First-principles data

When adsorbed atomic H on Si-terminated, (112)-oriented tetragonal MoSi2 predosed with F to a coverage of 9.7 × 10¹⁴ atoms/cm² (surface cell area 1.24 nm²) is calculated with rev-vdW-DF2 (remark: this method missed its lab check on clean surfaces; the surface itself rearranges; may include a further rebuilding of the surface), the ΔEf (vs. H2(g)) is -0.21 eV and the adsorption energy relative to that on the clean surface (positive = destabilized) is 0.31 eV. When surface-bound CH3C(O)CHC(CH2)O on silicon-terminated NiSi2(111) is calculated with rev-vdW-DF2 (remark: this method missed its lab check), the E_f [CH4(g)/H2O(g)/H2(g) reference] is 4.33 eV. When Al(C2H5)Cl adsorbed on Al-terminated Al3Ti(110) is calculated with r2SCAN+rVV10//rev-vdW-DF2 (remark: the same calculation in rev-vdW-DF2 missed its lab check), the formation energy referenced to solid Al and gas-phase CH4, HCl and H2 is -0.90 eV. When an isolated surface vacancy on fcc-Ir(210) (unreconstructed) is calculated with r2SCAN meta-GGA (remark: not checked against measurements; this ideal face wouldn't be stable in equilibrium), the energy of formation, E_f, measured from the bulk is -0.22 eV. When interstitial F in amorphous In-Ga-Zn oxide (In:Ga:Zn = 5:1:6) (at a site where it rests at charge -1 as a fluoride ion, with F bonded to Zn at 1.95 Å, Zn at 2.10 Å, Zn at 2.32 Å, Fermi level at the conduction band minimum, against ½F2) is calculated with HSE06 hybrid DFT (remark: a learned potential made the glass; not checked against measurements; one site in one model), the E^f (q = -1) is -2.92 eV. We ran RPBE//rev-vdW-DF2 on cyclo[CH2CH2CHCHCH] adsorbed on Ru(0001) (remark: the same calculation in rev-vdW-DF2 missed its lab check) and found that its formation energy (reference species: CH4(g), H2(g)) is 5.51 eV. When substitutional N at the O site in amorphous InGaZnO4 quenched at 270 K/ps (former O site (originally 3 × Zn at 1.89/1.95/2.10 Å, 1 × In at 2.17 Å), EF at CB edge, vs. 1/2 N2 and 1/2 O2) is calculated with HSE06 hybrid DFT (remark: a learned potential made the glass; not checked against measurements, and a related check on crystals missed; one site in one model), the E^f (q = +1) is 5.34 eV and the E^f (q = -1) is 3.35 eV. We ran DD-PBE0 on substitutional F at the O site in a-InGaZnO with In:Ga:Zn = 1:4:1 (O position with an original first shell of Ga at 1.82 Å, Zn at 1.96 Å and In at 2.08 Å, EC − EF = 0, w.r.t. ½F2 and ½O2) (remark: a learned potential made the glass; not checked against measurements; one site in one model) and found that its E^f (q = +1) is 0.07 eV and its E^f (q = -1) is -0.09 eV. When interstitial O in amorphous In2O3 (at a site where it rests at charge 0 as a peroxide ion, with O bonded to In at 2.24 Å, In at 2.37 Å, In at 2.47 Å, and O bonded to In at 2.28 Å, In at 2.29 Å, In at 2.31 Å, Fermi level at the conduction band minimum, against ½O2) is calculated with HSE06 (relaxed in HSE06) (remark: a learned potential made the glass; not checked against measurements, and a related check on crystals missed; one site in one model), the E^f (q = 0) is 0.63 eV, the E^f (q = -1) is 0.49 eV and the E^f (q = -2) is -0.26 eV. When the cyclo-C(CH2CH3)CH2CH2CH2CHCH adsorption structure on Mo(111) is calculated with RPBE//rev-vdW-DF2 (remark: the same calculation in rev-vdW-DF2 missed its lab check), the formation energy (reference species: CH4(g), H2(g)) is 7.87 eV. We ran RPBE//rev-vdW-DF2 on Co(EtCp) adsorbed on Al/Co-terminated CoAl(110) (remark: the same calculation in rev-vdW-DF2 missed its lab check) and found that its formation energy E_f with respect to solid cobalt and gaseous CH4 and H2 is 7.56 eV. When surface-bound AlH3Cl on aluminum-terminated θ-CuAl2(001) is calculated with rev-vdW-DF2 (remark: this method missed its lab check), the formation energy E_f with respect to solid aluminum and gaseous HCl and H2 is -2.33 eV. We ran HISS on O-site N in amorphous In-Ga mixed oxide ([In]:[Ga] = 2:1) (fourfold oxygen site, In–O bonds of 2.12, 2.15, 2.24 and 2.26 Å before substitution, εF at the CBM, ½N2 and ½O2 as references) (remark: a learned potential made the glass; not checked against measurements, and a related check on crystals missed; a single hole may be bound too weakly; one site in one model) and found that its E^f (q = 0) is 4.52 eV. We ran r2SCAN meta-GGA on interstitial fluorine in amorphous indium gallium zinc oxide (In:Ga:Zn = 1:3:2) (site where it relaxes to a fluoride ion in the -1 charge state, F coordinated to Ga (1.87 Å) and Zn (2.27 Å), Fermi level at the CBM, relative to ½F2) (remark: a learned potential made the glass; not checked against measurements; one site in one model) and found that its E^f (q = -1) is -3.22 eV. When Ta(NH)Br adsorbed on N-terminated ε-TaN(10-11) is calculated with r2SCAN+rVV10//rev-vdW-DF2 (remark: the same calculation in rev-vdW-DF2 missed its lab check), the formation energy referenced to solid Ta and gas-phase HBr, NH3 and H2 is -3.58 eV. We ran r2SCAN meta-GGA on amorphous In-Ga-O (In:Ga = 3:1) containing one interstitial N2 molecule (adjacent to a void, where the 0 charge state is an intact N2 molecule with one N coordinated to no cation and the other to In at 2.51 Å, EF at the conduction band edge, with respect to gaseous N2) (remark: a learned potential made the glass; not checked against measurements; without dispersion; one site in one model) and found that its E^f (q = 0) is 1.02 eV. When O at an interstitial site in amorphous In-Zn oxide (In:Zn = 5:1 at. ratio) (at a site where it rests at charge 0 as a peroxide ion, with O bonded to In at 2.24 Å, In at 2.26 Å, In at 2.48 Å, and O bonded to Zn at 1.99 Å, In at 2.16 Å, In at 2.47 Å, Fermi level at the conduction band minimum, against ½O2) is calculated with HSE06 hybrid DFT (remark: a learned potential made the glass; not checked against measurements, and a related check on crystals missed; one site in one model), the E^f (q = 0) is 0.66 eV and the E^f (q = -2) is -0.46 eV. We ran DD-PBE0 on an interstitial H2 molecule in amorphous In-Zn oxide (In:Zn = 1:3) (mean over sites beside voids, Fermi level at the conduction band minimum, against H2 gas) (remark: a learned potential made the glass; not checked against measurements) and found that its formation energy of intact H2 in charge state 0 is 0.44 eV. We ran optB88-vdW//rev-vdW-DF2 on the OC(O)C(O)CC(O)O/Cu(111) adsorption system (remark: the same calculation in rev-vdW-DF2 missed its lab check) and found that its E_f [H2O(g)/CH4(g)/H2(g) reference] is 8.49 eV. When O-site N in amorphous Ga-Zn mixed oxide ([Ga]:[Zn] = 1:2) (O site originally coordinated by Ga (1.85 Å) and three Zn (1.97, 2.02, 2.12 Å), EF at the CBM, referenced to ½N2 and ½O2) is calculated with HSE06 hybrid DFT (remark: a learned potential made the glass; not checked against measurements, and a related check on crystals missed; one site in one model), the E^f (q = +1) is 6.35 eV and the E^f (q = -1) is 4.02 eV. When C_i near the SiO2/4H-SiC(1-100) interface (1.1 Å into the amorphous SiO2 from interface 1, bonded to 1 C + 1 O at charge +2, bonded to 1 O + 2 Si at charge -2, Fermi level at the VBM of 4H-SiC, against graphite) is calculated with HISS (remark: one site in one model; includes a wider rearrangement of the stack; not checked against measurements), the defect formation energy E_f for q = -1 is 6.88 eV. We ran rev-vdW-DF2 on Hf(N(CH3)2)3(NH3) adsorbed on Hf/N-terminated HfN(100) (remark: this method missed its lab check; the program warned about an electronic state) and found that its formation energy referenced to solid Hf and gas-phase CH4, NH3 and H2 is 1.24 eV. When MoF2 adsorbed on Si-terminated Mo5Si3(110) is calculated with r2SCAN+rVV10//rev-vdW-DF2 (remark: the same calculation in rev-vdW-DF2 missed its lab check), the formation energy E_f with respect to solid molybdenum and gaseous HF and H2 is -1.28 eV. When CHCN adsorbed on Al-terminated RuAl(100) is calculated with rev-vdW-DF2 (remark: this method missed its lab check), the E_f [CH4(g)/NH3(g)/H2(g) reference] is 2.78 eV. We ran r2SCAN+rVV10//rev-vdW-DF2 on Me-amd adsorbed on Al/Ni-terminated NiAl(110) precovered with 4.3 CN per nm² (0.94 nm² cell, Me-amd: N,N'-dimethylacetamidinate) (remark: the same calculation in rev-vdW-DF2 missed its lab check on clean surfaces; the layer rearranges into a higher form than its reference, and a lower one may exist; the search may have missed a lower arrangement of the layer) and found that its E_f [CH4(g)/NH3(g)/H2(g) reference] is 3.56 eV and its adsorption energy relative to that on the clean surface (positive = destabilized) is -0.15 eV. We ran HSE06+D3(BJ) on interstitial H near the interface of h-BN on monolayer MoS2 (0.5 Å into the h-BN from interface 1, bonded to 1 N at charge +1, bonded to 1 S at charge -1, Fermi level at the VBM of monolayer MoS2, against H2 molecules) (remark: one site in one model; not converged with the cell's size; not checked against measurements) and found that its defect formation energy E_f for q = +1 is -0.73 eV and its defect formation energy E_f for q = -1 is 3.41 eV. When Zn(acac) adsorbed on Ni(111) (acac: acetylacetonate) is calculated with r2SCAN+rVV10//rev-vdW-DF2 (remark: the same calculation in rev-vdW-DF2 missed its lab check), the formation energy referenced to solid Zn and gas-phase CH4, H2O and H2 is 4.26 eV. We ran rev-vdW-DF2 on SiI adsorbed on Si-terminated ZrSi2(021) (axes c < a < b) (remark: this method missed its lab check; some starts fell apart, so it may be short-lived) and found that its E_f [SiH4(g)/HI(g)/H2(g) reference] is -1.79 eV. When Ti(NH2)F2/TiN(100) with mixed N/Ti termination is calculated with rev-vdW-DF2 (remark: this method missed its lab check), the formation energy referenced to solid Ti and gas-phase HF, NH3 and H2 is -5.08 eV. We ran RPBE//rev-vdW-DF2 on SiH2N(C(CH3)(NCH(CH3)2))(CH(CH3)2) adsorbed on Ni/Si-terminated NiSi(111) (remark: the same calculation in rev-vdW-DF2 missed its lab check) and found that its formation energy referenced to gas-phase CH4, NH3, SiH4 and H2 is 7.99 eV. When O-site F in amorphous In-Ga mixed oxide ([In]:[Ga] = 1:2) (mean for 3 sites with 1 indium and 1 gallium next to the defect anion, Fermi level at the bottom of the conduction band, ½F2 and ½O2 as references) is calculated with HSE06 hybrid DFT (remark: a learned potential made the glass; not checked against measurements; some sites trap no further electrons), the E^f (q = +1) is -0.59 eV. When a hole-induced peroxide defect (self-trapped holes, net charge +2) in amorphous In-Ga-Zn oxide of atomic ratio In:Ga:Zn = 2:1:1 (average over VBM sites, EF at the CBM, referenced to the pristine film) is calculated with HSE06 hybrid DFT (remark: a learned potential made the glass; not checked against measurements, and a related check on crystals missed), the E^f (q = +2) is 2.76 eV.